Calculated properties

We ran MACE-MPA-0 (machine-learned potential) on MnIrBi₃ in Cmmm (remark: doubtful: it relaxed to a cell whose proportions differ from the given one's by over 8%) and found that its formation energy is -0.03 eV per atom. We ran r2SCAN on CsLaPb₂O₆ in P4/mmm and found that its volume is 15.7 Å³ per atom.